First-principles data

Q: What does transition-state theory on rev-vdW-DF2//r2SCAN+rVV10 give for tricarbonyl(trimethylenemethane)ruthenium adsorbed on a full inhibitor layer of acetic acid (bound by AcOH + OH* → C2H3O2* + H2O; 3.4 per nm²) on a-SiO₂ slab with 4.1 surface OH per nm² (1.45 nm² cell, gas at 10 Pa) (remark: not checked against measurements; one patch of a glass that a learned potential made; the slab has a lower form; with estimated vibrations)?
A: The lg θ_eq for molecular adsorption at 250 °C, with no reactions considered is -9.3.